Simulation summary

Q: What does rev-vdW-DF2//r2SCAN+rVV10 give for SiH2(NEt2)2 adsorbed on dried amorphous SiO2, with strained, exposed Si and 1.4 free OH per nm² (coverage 0.69 per nm², intact) (remark: the same calculation in r2SCAN+rVV10 missed its lab check; one small patch, and a learned potential made the glass; the surface is metastable, as it has a lower form; at best metastable, as a reacted form is lower in r2SCAN+rVV10)?
A: The adsorption energy (negative if bound) is -1.66 eV.